At the r²SCAN level, a neutral calcium-site vacancy in Ca₂Cu₂Ag (space group C2/c, #15) (Ca-rich limit) (remark: ends as Cu on Ca's site beside a vacancy of Cu) shows an E_form of 1.68 eV. According to r²SCAN, a neutral titanium-site vacancy in Mg₃TiNi₂ (space group Fd-3m, #227) (Ti-rich limit) (remark: ends as Ni on Ti's site, 4.1 Å from a vacancy of Ni) has an E_form of 2.38 eV. According to r²SCAN, a neutral Zr vacancy in Zr5Os4Ag (space group P4/mmm) (site 2g at 0 0 0.39, Zr-rich) (remark: ends as Ag on Zr's site beside a vacancy of Ag) has an E_form of 2.19 eV. According to r²SCAN+rVV10, a neutral gallium-site vacancy in CuZn₂GaTe₄ (space group I-42m, #121) (Ga-rich limit) (remark: ends as Cu on Ga's site, 4.3 Å from a vacancy of Cu) has an E_form of 1.95 eV. According to r²SCAN, a neutral cadmium-site vacancy in Ag₃BiCd₂O₆ (space group C2/m, #12) (Cd-rich limit) (remark: ends as Ag on Cd's site beside a vacancy of Ag) has an E_form of 4.04 eV. According to r²SCAN, a neutral copper-site vacancy in Na₂CuGaF₇ (space group C2/c, #15) (4b site (0, 0.5, 0), under Cu-rich conditions) (remark: ends as Na on Cu's site beside a vacancy of Na) has an E_form of 1.96 eV. According to r²SCAN, a neutral yttrium-site vacancy in Y₃Mg₃PdGa₂ (space group P-62m, #189) (Y-rich limit) (remark: ends as Mg on Y's site beside a vacancy of Mg) has an E_form of 3.17 eV. At the r²SCAN level, a neutral In vacancy in ZnInAlO4 (space group Cmcm) (In-rich) (remark: ends as another defect, in which one Al atom has moved into the empty site) shows an E_form of 7.86 eV. According to r²SCAN, a neutral gallium-site vacancy in ordered Ga₀.₅Al₁.₅O₃ (space group P-1, #2) (Ga-rich limit) (remark: ends as Al on Ga's site, 3.5 Å from a vacancy of Al) has an E_form of 9.70 eV. According to r²SCAN, a neutral mercury-site vacancy in Ag₂HgGeS₄ (space group I-42m, #121) (Hg-rich limit) (remark: ends as Ag on Hg's site beside a vacancy of Ag) has an E_form of 1.36 eV. According to r²SCAN, a neutral zirconium-site vacancy in Zr₃AlC₂ MAX phase (4f position, fractional coordinates 1/3, 2/3, 0.13, zirconium-rich environment) (remark: ends as Al on Zr's site beside a vacancy of Al) has an E_form of 4.12 eV. At the r²SCAN level, a neutral silicon-site vacancy in SrSi₂O₅ (space group Cmce, #64) (8f position, fractional coordinates 0, 0.01, 0.64, silicon-rich environment) shows an E_form of 11.57 eV. At the r²SCAN level, a neutral antimony-site vacancy in Hf₅GaSb₃ (space group P6₃/mcm, #193) (Sb-rich limit) (remark: ends as Ga on Sb's site beside a vacancy of Ga) shows an E_form of 1.38 eV. According to r²SCAN+rVV10, a neutral Sm vacancy in Tl9SmTe6 (space group I4/m) (Sm-rich) (remark: ends as Tl on Sm's site beside a vacancy of Tl) has an E_form of 4.66 eV. At the r²SCAN level, a neutral silicon-site vacancy in tricopper silicide (space group Pmmn, #59) (Si-rich limit) (remark: ends as Cu on Si's site, 4.5 Å from a vacancy of Cu) shows an E_form of 0.88 eV. At the r²SCAN level, a neutral germanium-site vacancy in SrTiGeO₅ (space group P2₁/c, #14) (Ge-rich limit) shows an E_form of 8.55 eV. According to r²SCAN, a neutral Ge vacancy in pyrite-type GeN2 (space group Pa-3) (Ge-rich) has an E_form of 6.37 eV. According to r²SCAN+rVV10, a neutral indium-site vacancy in ordered In₀.₈₇₅Al₀.₁₂₅P (space group F-43m, #216) (4a position, fractional coordinates 0, 0, 0, indium-rich environment) (remark: ends as P on In's site beside a vacancy of P) has an E_form of 3.66 eV. At the r²SCAN level, a neutral zinc-site vacancy in Sr₉Cu₂Zn₄O₁₄ (space group C2/m, #12) (4i, frac. coords. 0.39 0 0.8, μ_Zn at the Zn-rich limit) (remark: ends as Cu on Zn's site, 4.7 Å from a vacancy of Cu) shows an E_form of 3.15 eV. According to r²SCAN, a neutral lanthanum-site vacancy in LaFeSi₂ (space group Cmcm, #63) (La-rich limit) has an E_form of 4.51 eV. At the r²SCAN level, a neutral Sn vacancy in Zr5GaSn3 (space group P63/mcm) (Sn-rich) (remark: ends as Ga on Sn's site beside a vacancy of Ga) shows an E_form of 2.09 eV. At the r²SCAN level, a neutral selenium-site vacancy in (VO)₂(SeO₃)₃ (space group P2₁/c, #14) (in the selenium-rich limit, 4e position at fractional coordinates 0.3, 0.14, 0.46) shows an E_form of 4.51 eV. According to r²SCAN, a neutral scandium-site vacancy in Sc₂Mg₃Cu₂ (space group Cmmm, #65) (Sc-rich limit) (remark: ends as Mg on Sc's site beside a vacancy of Mg) has an E_form of 1.33 eV. At the r²SCAN level, a neutral Sn vacancy in ScMn6Sn6 (space group P6/mmm) (site 2c at 1/3 2/3 0, Sn-rich) (remark: ends as Mn on Sn's site, 4.8 Å from a vacancy of Mn) shows an E_form of 1.28 eV.